formula & case & functional & shortest bond length Cu-Cu [Å] & longest bond length Cu-Cu [Å] & bond length Cu-S (to the adsorbate) [Å] \\
\hline
bare Cu(111) & surface Cu atom (bonded to 9 Cu, and to S of the adsorbate; 0.1 Å above the adsorbate-free surface's top heavy atom) beside intact adsorbed EtSH, coverage 1.14 per nm² & r2SCAN+rVV10 & 2.54 & 2.58 & 2.32 \\